Computed values

Compound, Symmetry, System, Theory, Remark, Result, experiment
TiCo8, I4/mmm, under uniaxial strain of -2.4% in the [001] direction, PBEsol, -, volume 10.7 Å³ per atom, -
TiCuAl2, P4/mmm, using the TiPtAl2 cell parameters, PBEsol+DMFT, -, largest lasting moment of a d shell in the paramagnet 0.238 μB; largest instantaneous moment of a d shell 1.639 μB; mass enhancement of the quasiparticles 1.181, -
Mn6GaGe, P-6m2, -, PBEsol+SOC, -, net moment 2.29 μB per atom, -
V3Mn2ReCo3Pt3, P-1, -1.5% (100) biaxial strain, PBEsol, doubtful, "density of states within about 0.4 eV of the Fermi level 0.810 states/eV per atom; spin polarisation near the Fermi level -0.94 %; largest spin moment on one atom 2.046 μB; energy relative to the unstrained cell 9.555 meV/atom; mean in-plane stress, positive in tension -8.514 GPa", -
Zr2CoPtCu2In2, P-4m2, using the Zr2CoPtCu2Al2 cell parameters, r2SCAN, -, density of states within about 0.2 eV of the Fermi level 0.595 states/eV per atom; shear modulus (Hill average) 63.49 GPa; Young's modulus (Hill average) 173.8 GPa; elastic constant C11 327.7 GPa; elastic constant C12 128.0 GPa; elastic constant C13 202.0 GPa, -
WMoN2, P-6m2, on the lattice of NbMoN2, r²SCAN+D3(BJ), -, density of states within about 0.2 eV of the Fermi level 0.526 states/eV per atom; mean Fermi velocity 6.156 10⁵ m/s, -
NaBaHgBi, F-43m, +1.5% biaxial strain in the (111) plane, PBEsol, doubtful, mean electron mass 0.16 electron masses, -
tetragonal PbWO4, -, under uniaxial strain of -0.5% in the [001] direction, HSE06, -, lattice constant a 5.512 Å; lattice constant c 12.05 Å; density 8.256 g/cm³; mean distance to the nearest neighbour 1.926 Å; shortest distance from O to its first shell of neighbours 1.787 Å; longest distance from O to its first shell of neighbours 1.787 Å, "unstrained PbWO4 (I41/a): density = 8.2 g/cm³ (single crystal); unstrained PbWO4 (tetragonal, I41/a): a = 5.44, c = 12.01 Å"